First-principles data

| Compound | Space group | System | Method | Volume [Å³/atom] |
|---|---|---|---|---|
| Hf2SnS5Se | P3m1 | +1.5% biaxial strain in the (0001) plane | PET-OMat-S+D3(BJ) (machine-learned potential) | 22.8 |
| hexagonal titanium cobalt germanide (TiCoGe) | P-62m | under 2.5 GPa pressure | r²SCAN | 13.4 |
| Ta3NbW2Cu2 | Pmm2 | - | GGA-PBEsol | 15.7 |
| MgLa2 | I4/mmm | at 4.5 GPa | BEEF-vdW | 29.6 |